DFT results

C15H13ClN2O2 (P-1) was studied in r2SCAN+rVV10, where its conduction-band density-of-states effective mass equals 8.0 m_0, its N$_{C}$ (300 K) equals 5.7e+20 per cm³, its energy difference between the first and second conduction bands equals 0.02 eV, its hole eff. mass equals 5.3 m_0, its valence-band density-of-states effective mass equals 7.1 m_0 and its effective density of states in the valence band at 300 K equals 4.8e+20 per cm³. KAlP (C2/m, #12) was studied in r²SCAN, where its average Bader volume per K atom equals 20.7 Å^3, its average Bader volume per Al atom equals 13.8 Å^3 and its average Bader volume per P atom equals 37.4 Å^3. CrPd$_{4}$ (I4/m, #87) was studied in r²SCAN, where its cell volume per atom equals 14.8 A^3/atom. Sr$_{2}$MnZn$_{2}$As$_{2}$O$_{2}$ (I4/mmm, #139) was studied in r²SCAN, where its electron occupation of the 3d subshell per manganese atom equals 5.2, its Mn 3d-band center vs. E$_{F}$ (occupied states) equals -4.13 eV, its electron occupation of the 3d subshell per zinc atom equals 10, its Zn 3d-band center vs. E$_{F}$ (occupied states) equals -8.87 eV, its electron occupation of the 4s subshell per arsenic atom equals 1.8 and its As 4s-band center vs. E$_{F}$ (occupied states) equals -12.34 eV. MnFePt$_{6}$ (P4/mmm, #123) was studied in r²SCAN, where its volume-normalized absorption cross section of a small nanosphere in water (400–700 nm) equals 11 μm²/μm³ and its volume-normalized absorption cross section of a small nanosphere in water (700–1350 nm) equals 3.5 μm²/μm³. Y$_{2}$AgZn$_{3}$ (Fmmm, #69) was studied in r²SCAN, where its Fermi-level DOS projected onto Y 4d orbitals (per eV per Y atom) equals 1.12, its Fermi-level DOS projected onto Ag 4d orbitals (per eV per Ag atom) equals 0.047 and its Fermi-level DOS projected onto Zn 3d orbitals (per eV per Zn atom) equals 0.010. RbTaN$_{2}$ (I-42d, #122) was studied in r²SCAN, where its m$_{e}$* in the ab plane equals 0.60 m_0 and its m$_{e}$* along c equals 0.95 m_0. CoPdZn$_{2}$ (P4/mmm, #123) was studied in r²SCAN, where its Curie temp. equals 398 K, its T$_{MFA}$ equals 509 K, its Weiss constant θ equals 509 K and its magnon band width equals 267 meV. Ca$_{2}$Ir$_{2}$Ga$_{3}$ (C2/m, #12) was studied in r²SCAN (remark: metallic, and in good metals electrons carry most of the heat), where its Pugh's ratio B/G equals 2.09, its speed of sound (longitudinal) equals 4.17 km s⁻¹, its transverse speed of sound equals 2.26 km s⁻¹, its Debye-averaged speed of sound equals 2.52 km s⁻¹, its Debye temperature θ$_{D}$ equals 278 K and its minimum lattice contribution to the thermal conductivity equals 0.67 W/(m·K). Sr$_{3}$Pd$_{3}$Si$_{2}$ (Pnma, #62) was studied in r²SCAN, where its Si-site V$_{zz}$ equals 1.46 ×10²¹ V/m² and its asymmetry parameter of the electric field gradient at Si equals 0.92. Nb$_{3}$Rh$_{3}$Pd$_{2}$ (Pmmm, #47) was studied in r²SCAN, where its D(E$_{F}$) equals 0.76 per eV per atom. Tl$_{2}$AgBr$_{2}$Cl$_{2}$ (Pmm2, #25) was studied in r2SCAN+rVV10, where its conduction-band density-of-states effective mass equals 9.8 m_0, its N$_{C}$ (300 K) equals 7.7e+20 per cm³, its gap to the next-higher conduction band in the same spin channel equals 2.87 eV, its hole eff. mass equals 0.54 m_0, its valence-band density-of-states effective mass equals 0.51 m_0 and its effective density of states in the valence band at 300 K equals 9.2e+18 per cm³. Hf2CoRh (P4/mmm) was studied in r2SCAN+SOC, where its Hf orbital magnetic moment (spin quantization axis along c) equals -0.007 Bohr magnetons, its Co orbital magnetic moment (spin quantization axis along c) equals 0.069 Bohr magnetons, its m$_{orb}$(Hf) for M ∥ a equals -0.004 Bohr magnetons and its m$_{orb}$(Co) for M ∥ a equals 0.073 Bohr magnetons. CrSO4·3H2O (Cc) was studied in HSE06, where its calculated energy band gap equals 4.49 eV. Within r2SCAN+U, PbFe$_{2}$(SeO$_{3}$)$_{4}$ (P1, #1) is found to have a Pb-site V$_{zz}$ of 13.0 ×10²¹ V/m² and an asymmetry parameter of the electric field gradient at Pb of 0.32. Y$_{2}$PtZn (P2$_{1}$/m, #11) was studied in r²SCAN, where its unscreened plasma frequency equals 3.11 eV, its Fermi velocity v$_{F}$ (rms) equals 3.34 ×10⁵ m/s, its bulk resistivity × electron mean free path equals 18.4 ×10⁻¹⁶ Ω m², its ħω_p,min equals 2.65 eV, its largest intraband plasma frequency equals 3.34 eV and its resistivity × MFP along the best axis equals 15.8 ×10⁻¹⁶ Ω m².